## Pb2Si11C (Imm2)
HSE results
computed band gap Eg: 0.0 eV

## monoclinic TaMo3Se6Te2 (Cm), under uniaxial strain of -1% in the [100] direction
rev-vdW-DF2 results
computed band gap Eg: 0.0 eV